Calculated properties

Crystal	Space group	System	Theory	Result
HfNbTe	P4/nmm	wavelength: 633, thickness: 10	r2SCAN, from the optical spectrum	intraband plasma energy ħω_p 2.92 eV
KCoTiO4	Pma2	-	r2SCAN+rVV10	mass density 3.90 g/cc; energy above the convex hull of competing phases 18 meV atom⁻¹; cohesive energy E_c 5.56 eV per atom
TcSiP	Cmc21	-	r²SCAN	mass density 6.07 g/cc; cohesive energy E_c 5.29 eV per atom
ordered LiIn0.5Ga0.5	F-43m	-	GGA-PBE	volume 17.9 A^3/atom
SrCuSb	P63/mmc	-	r2SCAN+rVV10	E_f -0.83 eV per atom
NaBaOI	P4/nmm	-	HSE	theoretical band gap E_g 1.08 eV
PX-phase PbTiO3	-	temperature: 300, bands: hse06, carriers: holes, doping: 19	strained cells' levels (r2SCAN, without spin-orbit coupling)	hole deformation potential 0.6 eV
KAuI2	I-42m	-	r2SCAN+rVV10	mass density 5.37 g/cc; energy above the convex hull of competing phases 42 meV atom⁻¹; cohesive energy E_c 2.75 eV per atom